| formula | system | theory | remark | result |
|---|---|---|---|---|
| Ru(10-15) (stepped surface) with O on one top-plane Ru site | O relaxes off the site | rev-vdW-DF2 | - | O z-coordinate relative to the top atoms of the clean slab (positive towards vacuum) 0.99 angstrom; deviation of the oxygen atom from the regular lattice position 2.11 angstrom; shortest O–Ru distance 1.89 angstrom; QTAIM charge of O -0.79 e; maximum host-atom displacement 0.15 angstrom |
| O penetration TS at Mo<sub>3</sub>Si(110) (Si-terminated) | 1.5 O atoms/nm², between its most stable site on the surface and that up to 2.15 Å deep | rev-vdW-DF2 | - | O z-coordinate relative to the top atoms of the clean slab (positive towards vacuum) -0.62 angstrom; shortest O–Mo distance 1.98 angstrom; shortest O–Si distance 2.21 angstrom; QTAIM charge of O -1.20 e |
| O_Mo in MoSi<sub>2</sub>(10-11) (hexagonal, Si termination, site depth 4.6 Å) | O relaxes off the site | rev-vdW-DF2 | - | O z-coordinate relative to the top atoms of the clean slab (positive towards vacuum) -3.63 angstrom; deviation of the oxygen atom from the regular lattice position 1.28 angstrom; shortest O–Si distance 1.80 angstrom; QTAIM charge of O -1.67 e; maximum host-atom displacement 0.23 angstrom |
| O at a subsurface interstitial site of Si-terminated NiSi<sub>2</sub>(111) | the most weakly bound atom of an adsorbed layer of 5.9 O atoms/nm² (3 per cell), with the others left on the surface, most stable site up to 2.58 Å deep | rev-vdW-DF2 | the layer reconstructs the surface, and other reconstructions may be lower; a whole plane shifted sideways, so it may depend on the slab's size | O z-coordinate relative to the top atoms of the clean slab (positive towards vacuum) -0.52 angstrom; shortest O–Si distance 1.70 angstrom; shortest O–Ni distance 2.02 angstrom; distance d_O–O to the nearest neighbouring O of the overlayer 2.63 angstrom; QTAIM charge of O -1.55 e |